Simulation summary

amorphous In-Zn oxide (In:Zn = 1:2), In atom (bonded to 6 O at 2.08 to 2.37 Å), defect-free, quenched sample 2
functional: LAK on r2SCAN geometries
remark: such values missed their lab check, which had only other elements; a learned potential made the glass
¹¹⁵In NQCC (C_Q): 254 MHz

non-crystalline In–Ga–Zn oxide with [In]:[Ga]:[Zn] = 3:1:1, In atom (bonded to 6 O; 3.57 Å from the defect) at an O vacancy (charge +2; the missing O was bonded to 3 In and 1 Ga; nearest metals Ga at 2.1 Å, In at 2.5 Å, In at 2.5 Å, In at 2.7 Å and In at 3.3 Å)
functional: r²SCAN
remark: such values missed their lab check, which had only other elements; a learned potential made the glass
¹¹⁵In NQCC (C_Q): -207 MHz
quadrupolar asymmetry: 0.46

InGaZnO4 with an amorphous structure, In atom (neighbours O at 2.09, 2.17, 2.19, 2.20 and 2.20 Å; nearest metal Zn at 2.89 Å; 2.5 Å from the defect) at an O vacancy (charge +2; the missing O was bonded to 2 In and 1 Ga; nearest metals Ga at 2.4 Å, In at 2.5 Å, In at 2.5 Å, Ga at 3.0 Å and Zn at 3.1 Å)
functional: r²SCAN
remark: such values missed their lab check, which had only other elements; a learned potential made the glass
¹¹⁵In NQCC (C_Q): 273 MHz
quadrupolar asymmetry: 0.48

non-crystalline In–Ga–Zn oxide with [In]:[Ga]:[Zn] = 4:2:3, In atom (bonded to 5 O at 2.07 to 2.30 Å), undefected host, quenched structure no. 5
functional: r²SCAN
remark: such values missed their lab check, which had only other elements; a learned potential made the glass
¹¹⁵In NQCC (C_Q): 306 MHz
quadrupolar asymmetry: 0.63